Simulation summary

Calculations on bond scission in Ta(NH2)F4* to give TaF4* and NH2* on the N-terminated ε-TaN(10-11) slab with RPBE//rev-vdW-DF2 (remark: this method puts whole depositions too far uphill) yield a reaction energy with each species adsorbed separately of -0.56 eV.
With DD-PBE0 on r2SCAN+rVV10 geometries, we obtain for anatase-phase TiO2 with 1 Zn substituted for Ti and 1 O atom removed in a cell of 16 formula units (lowest-energy configuration found, zero stress, space group Pm) (remark: not checked against measurements) a calculated energy gap of 3.64 eV.
With r2SCAN+rVV10 with HSE06 band edges, we obtain for Pt in an interstitial position (Pt_i) in h-BN in #194 (dopant-favourable growth limit, μ_Pt − μ_Pt(elemental) = 0 eV) (remark: a lower state may be missing; the defect may not keep this charge in a larger cell; an unsure finite-size correction; not checked against measurements) an E_form at the VBM (q = +3) of 3.29 eV.
With ωB97X-D3(BJ), we obtain for the gas-phase reaction HF + Si(OCH3)(OSiH3)3 → CH3OH + SiF(OSiH3)3 (second reactant: a molecular model of a methoxy group; surface modeled: silica) a first reactant's reacting H–F bond length of 0.93 Å, a Mayer bond order of the reacting H-F bond in the first reactant of 0.97, a Si–O interatomic distance for the bond undergoing reaction in the second reactant of 1.62 Å, a MBO(Si–O) for the reacting bond in the second reactant of 1.24 and a q_Hirshfeld(Si) at the reaction site in reactant 2 of 0.6 e.
Calculations on a Ga atom (bonded to 4 O; 2.82 Å from the defect) at interstitial H (charge +1; as a hydroxyl; nearest metals Zn at 2.3 Å, Zn at 2.3 Å, In at 2.6 Å, Ga at 2.8 Å and In at 3.0 Å) in amorphous mixed oxide of indium, gallium and zinc in the atomic proportions 2:1:1 with DFT (r2SCAN) (remark: such values missed their lab check; a learned potential made the glass) yield a ⁷¹Ga NMR quadrupolar coupling parameter C_Q of -7.1 MHz and a quadrupolar asymmetry parameter ηQ of 0.82.
Calculations on a Cl atom (bonded to Al and 2 Ru of the surface) of reacted SiCl2 (split into ClSi (on Al and Ru) and Cl (on Al and Ru)) on clean RuAl(110) slab (surface coverage 1.00 nm⁻²) with r2SCAN on r2SCAN+rVV10 geometries (remark: other products may be lower) yield a Bader charge on Cl in the ground state of -0.63 e, a Bader charge of Cl with the core hole (hole charge included) of -0.11 e and a number of electrons gained by the adsorbate on core-hole formation from Bader analysis, which overestimates the charge transfer of 0.58.
With HSE06-D3(BJ)//r2SCAN+rVV10, we obtain for the reaction O-H* + SiH3Me → O-SiH2Me* + H2 (SiH3Me = methylsilane) on amorphous SiO2 with 4.1 OH per nm² (1.45 nm² cell) (remark: r2SCAN+rVV10 missed its lab check on barriers; one patch of a glass that a learned potential made; the slab has a lower form) an activation barrier from the adsorbed state of 1.64 eV and an energy of the transition state with respect to the separated reactants of 1.05 eV.
With DFT (r2SCAN), we obtain for an In atom (bonded to 5 O; to 6 O without the defect; 3.62 Å from the defect) at interstitial H (charge -1; as a hydroxyl; nearest metals Zn at 2.3 Å, In at 2.4 Å, Zn at 2.4 Å, Zn at 2.5 Å and Zn at 2.8 Å) in amorphous InGaZnO4 (remark: such values missed their lab check, which had only other elements; a learned potential made the glass; it may ionize in a larger cell; metals trap two of the electrons, and in HSE06 such forms are almost never as stable as charge +1; includes a lasting rearrangement of the glass) an indium-115 quadrupolar coupling C_Q of -191 MHz and a quadrupolar asymmetry parameter ηQ of 0.72.
With ωB97X-D3(BJ), we obtain for the gas-phase reaction Al(CH3CH(CH3)O)(CH3)2 + SiH3OH → Al(CH3CH(CH3)O)(OSiH3)(CH3) + CH4 (second reactant: a molecular model of a lone silanol, in its smallest model; surface modeled: silica) a first reactant's reacting Al–C bond length of 1.95 Å, a Mayer bond order of the reacting Al-C bond in the first reactant of 1.08, a Hirshfeld charge q_Al in reactant 1 of 0.61 e, a H–O interatomic distance for the bond undergoing reaction in the second reactant of 0.96 Å and a MBO(H–O) for the reacting bond in the second reactant of 0.94.
With ωB97M-V/SMD//B3LYP-D4, we obtain for the first transition state in the aqueous cleavage of the Sn-O bond of Sn(OH)3-OZn(OH)(H2O)2 (a cluster model of an oxide of In, Ga, Zn or Sn, such as IGZO or ITO) by HCl (3 further explicit waters, etchant at 1 mol/L, its parts already together, a path on which the metal first binds the new group; at this point: Sn-Cl forms) a Wiberg index of the scissile Sn–O bond to the leaving group of 0.45, a net atomic charge of the tin centre from intrinsic atomic orbitals of 1.91 e, an IAO charge on the leaving O of -0.99 e and a Wiberg bond order (WBO) of the forming tin–chlorine bond of 0.13.
Calculations on dissociative ionization of gaseous SiF3(OCH2CF3) by electron impact to give rearranged SiF2(OCH2CF3)⁺, neutral F and 2 outgoing electrons with r2SCAN-D4//ωB97X-D3(BJ) (remark: not checked against measurements) yield a minimum energy thermochemically required for the reaction at 0 K of 13.42 eV.
Calculations on the gas-phase reaction MoO2 → MoO + O with rev-vdW-DF2//PBE0-D3(BJ) (remark: not checked against measurements) yield a reaction enthalpy at 298 K of 703.3 kJ/mol.